Calculated properties

Task: estimate the r2SCAN with HSE06 band edges result for tungsten replacing zirconium (W_Zr) in ordered Hf₀.₅Zr₀.₅O₂ (space group P-1) (alloy with ordered site occupancies).
Answer: zero-phonon transition energy for hole capture by the q = +1 defect 2.85 eV, relaxation energy for hole capture in charge state +1 0.86 eV, avg. phonon energy (h⁺ capture at q = +1) 78 meV, lower bound on the Huang–Rhys factor S for hole capture in charge state +1 11.0, classical barrier for nonradiative hole capture in charge state +1 1.15 eV and luminescence band width at room temperature for capture of a hole by the defect with charge +1 0.64 eV

Task: estimate the rev-vdW-DF2//r2SCAN+rVV10 result for tetrakis(tert-butoxo)hafnium adsorbed on a full inhibitor layer of bis(dimethylamino)dimethylsilane (bound by SiMe2(NMe2)2 → SiC6H17N2* + ½ H2; 1.9 per nm²) on bare Ru(0001) (1.57 nm² cell) (remark: not checked against measurements).
Answer: E_ads of the molecule (negative = bound) -0.76 eV

Task: estimate the PBEsol ΔSCF on r2SCAN+rVV10 geometries result for a surface Zn atom (bonded to H and 3 O; 1.7 Å below the adsorbate-free surface's top heavy atom) beside intact adsorbed SiHMe3 on bare, unpassivated amorphous InGaZnO₄ (θ = 0.86 nm⁻²) (remark: its lab check passed, but had no case like this; one small patch, and a learned potential made the glass; its calibration, in a metal, may not carry over; at best metastable, as a reacted form is lower).
Answer: Zn 2p3/2 binding energy (referenced to the vacuum level of the adsorbate-free surface, calibrated to one measured line) 1027.51 eV

Q: What does rev-vdW-DF2 give for an ordered monolayer of the carboxylic acid C11H5F17O2 (R-COOH → RCOO* + ½ H2, R = 1H,1H,2H,2H-perfluorodecyl) on bare Mo(110) substrate (remark: this kind of calculation missed its lab check; at one density or more, a carboxylate has bent over, and binds through its carbon too)?
A: The surface coverage that minimizes the energy per molecule (out of 2.38, 2.86 and 3.58) is 2.38 molecules/nm².